crystal; space group; theory; result
AgGeSbSe3; Cc; r²SCAN; magnetization M 0.00 μ_B/atom
W4YLa3B16; Pm; r²SCAN; volume per atom 11.3 A^3/atom
PtBaO3; P63cm; r²SCAN; "elastic shear modulus 39 GPa; Young's modulus E 100 GPa"
ReW2C3; P63/mmc; r²SCAN; "elastic shear modulus 316 GPa; Young's modulus E 754 GPa"
BiO2F; P4/mmm; r²SCAN; "rms Fermi velocity 5.80 10⁵ m/s; plasma frequency for light polarized along a 3.85 eV; ω_p,b 3.85 eV; plasma frequency along the c axis 1.57 eV"
TaPd2; Immm; r2SCAN+rVV10; magnetization M 0.00 μ_B/atom
FeNi2O3; Immm; r2SCAN with the gap of HSE06, with independent particles; "k_film(193 nm) 1.53; 193 nm refractive index (RI) of the film 1.72"
Nb2NaCN2; P63/mmc; r²SCAN; magnetization M 0.00 μ_B/atom
PtCo2; Immm; r²SCAN; magnetization M 1.45 μ_B/atom
Al4Ca3SrSi4; P-6m2; r²SCAN; "crystallographic density D_x 2.58 g/cm³; E_hull (compound itself excluded from the hull) 1 meV atom⁻¹; density of states at the Fermi level 0.34 per eV per atom"
MoO2; P31m; HSE06; calculated bandgap 2.21 eV
Mg2Sb3B4F25; P1; r2SCAN+rVV10; magnetization M 0.00 μ_B/atom
BiTaO4; Pnna; Meep, on r2SCAN with the gap of HSE06; metalens zone efficiency at 365 nm 82 %
CuPdO3; P-1; Meep, on r2SCAN+U with the gap of HSE06; "WGP ER (λ = 248 nm) 34.7 dB; transmission of the wire grid at 248 nm 45 %"
Al5Se8; R-3m; r2SCAN+rVV10; "elastic shear modulus 27 GPa; Young's modulus E 69 GPa"
Be2La2O5; C2/c; r²SCAN; magnetization M 0.00 μ_B/atom
In2Be2Si2O7; Pc; r²SCAN; volume per atom 14.8 A^3/atom
Fe2Ti2Ba2As4O; I4/mmm; r²SCAN; "CIELAB chroma C*_ab 4; L* 69; CIELAB a* 0.00; yellowness (b*) 4; smallest eigenvalue of the plasma frequency tensor 0.76 eV; E_p,mid/E_p,max of the three principal plasma energies 0.95"
SnSrBaS3; P3m1; r2SCAN+rVV10; E_f -1.74 eV/atom
ZnNb2Zr2; I4/mmm; r²SCAN; 300 K resistivity of 8-nm-wide square nanowires calculated with the r²SCAN functional 43.5 μΩ-cm
LiBC; P63/mmc; r2SCAN+rVV10; incompressibility 160 GPa
Co2Fe6Mn(31-1) surface; C2/m; r²SCAN; surface formation energy 2.54 J/m2
Li2MgB2; R-3m; r2SCAN+rVV10; incompressibility 47 GPa
IrPdIn2; Fm-3m; r²SCAN; "elastic shear modulus 24 GPa; Young's modulus E 68 GPa"